{"compound": "ordered Mg0.5Zn0.5S", "space_group": "Pmc21, no. 26", "method": "HSE", "theoretical direct band gap [eV]": 3.89, "theoretical band gap with SOC [eV]": 3.87}